DFT results

Within HSE06 ΔSCF on r²SCAN geometries, an In atom (neighbours O at 2.04, 2.09, 2.29 and 2.44 Å; H at 1.72 Å; nearest metal Zn at 3.12 Å; 1.72 Å from the defect) at an O vacancy holding two H (charge 0; as two H on metals; the missing O was bonded to 2 In and 1 Zn; nearest metals In at 2.0 Å, Zn at 2.1 Å, In at 2.1 Å, Zn at 3.6 Å and Zn at 3.6 Å) in low-density amorphous InGaZnO4 (5.53 g/cm³) (remark: not checked against measurements; a learned potential made the glass) is found to have a core-level In 3d binding-energy shift (relative to its element's mean in the defect-free film) of -0.24 eV.